{"formula": "FePt", "sg": "P-6m2", "case": "at 8 GPa", "xc": "DFT (LDA)", "mean density of states in a window of roughly ±0.2 eV centred on E_F [states/eV per atom]": 0.851, "mean Fermi velocity ⟨v_F⟩ [10⁵ m/s]": 3.772, "spin polarization around the Fermi energy [%]": -16.61, "largest atomic spin magnetic moment [μB]": 2.618, "observed": "FePt (CuAuI type, P4/mmm) at ambient pressure: ordered moment 2.8 μB (for Fe, 300 K, ordered, moment parallel to c, neutron diffraction)"}
{"formula": "Nb₂Se₃Te", "sg": "P3m1", "case": "+2% (0001) biaxial strain", "xc": "PBE+D3(BJ)", "mean density of states in a window of roughly ±0.2 eV centred on E_F [states/eV per atom]": 0.949, "strain energy per atom [meV per atom]": 8.619, "mean in-plane stress (negative in compression) [GPa]": 3.174}
{"formula": "ZrTaSi₂", "sg": "P2₁/m", "case": "under uniaxial strain of -2.4% in the [001] direction", "xc": "DFT-PBE", "V/N [Å3/atom]": 16.3}
{"formula": "SnCdZnO₃", "sg": "Imm2", "xc": "DFT-PBEsol", "E_form [eV per atom]": -1.11}
{"formula": "Na₄TeO₅", "sg": "P1̄", "xc": "HSE06@PBE", "computed direct gap E_g,dir [eV]": 3.973}
{"formula": "LuMn6Al6", "sg": "Immm", "xc": "DFT-PBE", "net magnetization [μB per atom]": 0.00}
{"formula": "HfTiO₄", "sg": "I4̄m2", "xc": "RPBE", "V/N [Å3/atom]": 13.2}
{"formula": "Cd₃Be₂S₅", "sg": "R3m", "xc": "PBE+U", "m_h* (harmonic average over directions) [m_0]": 0.477}